HSE06 run on TiGeO₄ [Cmmm], Al at the Ge position, on 1 of 4 sublattice sites (remark: doubtful: it includes the strain energy of another functional's geometry) finished: substitution energy = -1.03 eV
r2SCAN run on Sc₂PBi [R-3m], neutral vacant P site, 28-atom host supercell finished: density of states within about 0.4 eV of the Fermi level = 0.392 states/eV per atom